When niobium on a scandium site at an antiphase domain boundary lying on (111) in Al₃Sc intermetallic in Pm3̄m, No. 221 (displacement vector 1/2[11̄0]) is calculated with r2SCAN (VASP), the QTAIM charge of Nb in the site adjacent to the fault plane is -0.4 e, the minimum Nb–Al separation for the site nearest the fault plane is 2.725 Å, the off-center displacement of Nb at the site closest to the fault plane is 0.08 Å, the Bader charge of Nb far from the fault is -0.3 e, the distance from Nb to its nearest Al neighbor in the bulk-like region far from the fault is 2.859 Å and the off-center displacement of Nb far from the fault is 0.01 Å.
We ran r2SCAN on NbAl3 in I4/mmm (D022 structure) and found that its Bader charge of Nb (on the site beside 12 Al) is -0.63 e and its Bader charge of Al (on the site beside 4 Nb and 8 Al) is 0.35 e.